First-principles data

We ran DFT (r2SCAN) on AlSe3SrTeTl (Aem2) (remark: without LO-TO splitting) and found that its highest optical phonon frequency at Γ is 362 cm-1.
When NaLiZnSeS (Cm) is calculated with evGW0@r2SCAN, the computed E_gap is 3.38 eV.
We ran DFT (PBEsol) on tetragonal yttrium orthoniobate (I41/a) (remark: doubtful: the cell is unstable against strain in DFT) and found that its C11 is 255.4 GPa, its C12 is 130.6 GPa, its C13 is 68.14 GPa, its C33 is 214.6 GPa and its C44 is 34.34 GPa.
When HfSnSe2Te2 (P-3m1) is calculated with r2SCAN+rVV10, the V/N is 29.2 Å^3/atom.